Computed values

ZnP2H4 (I-42d) | r2SCAN meta-GGA | ρ 1.90 g cm⁻³ | energy above the lowest-energy combination of other phases -7 meV/atom | cohesive energy 2.66 eV atom⁻¹
rhombohedral Zr3Cd2Se8 (R-3m, #166) | r²SCAN+rVV10 | atomic volume 26.5 A^3/atom